1. orthorhombic Mn3B (Pnma, orthorhombic): r2SCAN magnetic moment per atom 0.00 μB/atom
2. orthorhombic Ga2N (P2221, orthorhombic): r2SCAN magnetic moment per atom 0.00 μB/atom